formula  space group  case  functional  remark  result
Zn6TiO8  Fm-3m  uniaxially strained by -1.5% along [111]  rigid-ion Morse (force field)  -  strain-induced change in total energy 1.845 meV atom⁻¹; longitudinal stress in uniaxial tension (+) or compression (−) -3.963 GPa
Y2O2Te  I4/mmm  +0.8% biaxial strain in the (110) plane  r²SCAN  -  strain-induced change in total energy 1.204 meV atom⁻¹; avg. in-plane stress (+ = tension) 1.380 GPa
Na2HgSe2  I4/mmm  ε_biax = -0.8% in the (001) plane  PET-OMat-S (machine-learned potential)  -  strain-induced change in total energy 0.563 meV atom⁻¹; avg. in-plane stress (+ = tension) -0.378 GPa
Cd3Hg3Se5Te  P3m1  -1% biaxial strain in the (10-10) plane  r²SCAN  -  strain-induced change in total energy 1.073 meV atom⁻¹; avg. in-plane stress (+ = tension) -0.604 GPa
MgZn3O4  Cmmm  uniaxially strained by -3.6% along [100]  PET-MAD-S 1.6 (machine-learned potential)  -  strain-induced change in total energy 9.924 meV atom⁻¹; longitudinal stress in uniaxial tension (+) or compression (−) -9.397 GPa
In3GaP3Sb  R3m  +3% strain along [1-100], no Poisson relaxation  PBEsol  -  strain-induced change in total energy 7.811 meV atom⁻¹; longitudinal stress in uniaxial tension (+) or compression (−) 3.150 GPa
CdZn3O4  R3m  ε_biax = -2.4% in the (11-20) plane  HSE06  doubtful: two programs disagree under PBEsol  strain-induced change in total energy 9.277 meV atom⁻¹
MgTe  R-3m  +1% biaxial strain parallel to (0001), zero out-of-plane strain  LDA  -  strain-induced change in total energy 1.708 meV atom⁻¹; avg. in-plane stress (+ = tension) 0.857 GPa
NbP2  C2/m  uniaxially strained by +3.6% along [010]  r²SCAN+rVV10  -  strain-induced change in total energy 14.45 meV atom⁻¹; longitudinal stress in uniaxial tension (+) or compression (−) 7.732 GPa
GaAlN2  P3m1  ε_biax = +2.4% in the (10-10) plane  PBEsol  -  strain-induced change in total energy 14.51 meV atom⁻¹; avg. in-plane stress (+ = tension) 8.998 GPa
Ba2CN2Br2  C2/m  -1.5% biaxial strain parallel to (001), zero out-of-plane strain  r²SCAN  -  strain-induced change in total energy 3.582 meV atom⁻¹; avg. in-plane stress (+ = tension) -1.474 GPa
Al3PSb2  I-4m2  +0.5% biaxial strain in the (110) plane  vdW-DF-C09  -  strain-induced change in total energy 0.373 meV atom⁻¹; avg. in-plane stress (+ = tension) 0.444 GPa
Ge3Si  R3m  +1% biaxial strain in the (0001) plane  PBEsol  -  strain-induced change in total energy 2.415 meV atom⁻¹; avg. in-plane stress (+ = tension) 1.725 GPa
Sr2ZnTe2F2  P-4m2  ε_biax = +1.2% in the (100) plane  LDA  -  strain-induced change in total energy 2.180 meV atom⁻¹; avg. in-plane stress (+ = tension) 1.264 GPa
In3Ga2P2Sb3  C2  ε_biax = -0.8% in the (010) plane  MACE-MPA-0 (machine-learned potential)  -  strain-induced change in total energy 0.731 meV atom⁻¹; avg. in-plane stress (+ = tension) -0.501 GPa
In2BP3  I-4m2  ε_biax = -2.4% in the (001) plane  PBEsol  -  strain-induced change in total energy 9.864 meV atom⁻¹; avg. in-plane stress (+ = tension) -3.328 GPa
rocksaline MgMoN2  -  ε_biax = +1% in the (0001) plane  LDA  -  strain-induced change in total energy 4.077 meV atom⁻¹; avg. in-plane stress (+ = tension) 7.097 GPa
Cd5Hg2S6Se  Imm2  uniaxially strained by -2% along [100]  Stillinger-Weber (force field)  -  strain-induced change in total energy 2.922 meV atom⁻¹; longitudinal stress in uniaxial tension (+) or compression (−) -1.843 GPa
CrB-type NbB  Cmcm  -1.6% biaxial strain in the (001) plane  SevenNet-0 (machine-learned potential)  -  strain-induced change in total energy 6.598 meV atom⁻¹; avg. in-plane stress (+ = tension) -5.801 GPa
CaGe4O9  C2  ε_biax = +0.5% in the (010) plane  rigid-ion Morse (force field)  -  strain-induced change in total energy 0.456 meV atom⁻¹; avg. in-plane stress (+ = tension) 1.151 GPa
LaNbO4  I4_1/a  +1.6% biaxial strain parallel to (001), zero out-of-plane strain  r²SCAN+SOC  -  strain-induced change in total energy 6.789 meV atom⁻¹; avg. in-plane stress (+ = tension) 4.606 GPa
zinc-blende AlP  F-43m  -3% biaxial strain in the (111) plane  WC  -  strain-induced change in total energy 22.50 meV atom⁻¹; avg. in-plane stress (+ = tension) -6.023 GPa
rhombohedral BaTiO3  -  ε_biax = +1.6% in the (11-20) plane  BEEF-vdW  -  strain-induced change in total energy 3.857 meV atom⁻¹; avg. in-plane stress (+ = tension) 3.026 GPa
In5AlP4As2  P3m1  ε_biax = +1.6% in the (0001) plane  r²SCAN  -  strain-induced change in total energy 5.844 meV atom⁻¹; avg. in-plane stress (+ = tension) 2.222 GPa
Mg2Hg2S3Se  R3m  -3% biaxial strain in the (11-20) plane  PBEsol  -  strain-induced change in total energy 10.70 meV atom⁻¹; avg. in-plane stress (+ = tension) -2.268 GPa
BiGaO3  Cm  ε_biax = +1% in the (001) plane  AM05  -  strain-induced change in total energy 1.520 meV atom⁻¹; avg. in-plane stress (+ = tension) 2.062 GPa
Al4NP2As  Pmm2  uniaxially strained by +1% along [001]  LDA  -  strain-induced change in total energy 0.382 meV atom⁻¹; longitudinal stress in uniaxial tension (+) or compression (−) 0.755 GPa
Na4RaP2  R-3m  uniaxially strained by -3% along [1-100]  r²SCAN+D3(BJ)+SOC  -  strain-induced change in total energy 4.836 meV atom⁻¹; longitudinal stress in uniaxial tension (+) or compression (−) -2.070 GPa
Li2AlIrO4  P2/m  ε_biax = -2% in the (100) plane  MACE-MPA-0 (machine-learned potential)  -  strain-induced change in total energy 9.091 meV atom⁻¹; avg. in-plane stress (+ = tension) -8.316 GPa
InGa3N3As  Cm  ε_biax = +3% in the (010) plane  GFN1-xTB (tight binding)  -  strain-induced change in total energy 13.24 meV atom⁻¹; avg. in-plane stress (+ = tension) 4.204 GPa
hcp Ru  P63/mmc  -1.5% uniaxial strain along [0001]  MACE-MPA-0 (machine-learned potential)  -  strain-induced change in total energy 5.602 meV atom⁻¹; longitudinal stress in uniaxial tension (+) or compression (−) -8.667 GPa
GeSi2  I-4m2  +2.4% strain along [001], no Poisson relaxation  r²SCAN  -  strain-induced change in total energy 5.534 meV atom⁻¹; longitudinal stress in uniaxial tension (+) or compression (−) 3.638 GPa